DFT results

CH₃OH-based thermal ALD of ruthenium from [Ru(η⁶-p-cymene)(η⁴-1,3-cyclohexadiene)] on Ru(10-15), doses: 10 Pa for 2 s then 100 Pa for 10 s, with 5 s purges, chd: 1,3-cyclohexadiene, cymene: p-cymene by a mean-field microkinetic model on rev-vdW-DF2 (worse than guessing on published processes) (remark: this model missed its lab check; every site acts as a step edge in the model; the precursor already loosens a ligand as it lands; the model has no sink for the precursor's carbon, so any that stays limits growth; no growth of Ru, with solid C favoured; that may be false, as this functional puts deposition too far uphill) → net areal density of Ru atoms added per cycle at 200 °C 0.00 atoms/nm², net areal density of Ru atoms added per cycle at 300 °C 0.00 atoms/nm², net areal density of Ru atoms added per cycle at 400 °C 0.00 atoms/nm²